First-principles data

PBE predicts that RhNi5Al6 [P4/mmm] has a density of states within about 0.4 eV of the Fermi energy of 0.428 states/eV per atom.